DFT (r2SCAN) run on LiTi3N4 (space group Pm-3m), spin-orbit: if heavy finished: lowest principal value of ρe-ph at 300 K from r2SCAN with any correction for spin-orbit interaction = 23.76 micro-ohm cm, r2SCAN electrical resistivity anisotropy ratio (max/min, including any SOC correction) = 1.00, electron-phonon resistivity at 77 K in the Ziman approximation = 1.33 micro-ohm cm, r2SCAN phonon-limited temperature coefficient of resistivity α at 300 K with any correction for spin-orbit coupling = 0.491 % per K, Drude relaxation time at 300 K (r2SCAN, with any spin-orbit correction) = 9.0 fs, plasma frequency (r2SCAN, with any SOC correction) = 4.79 eV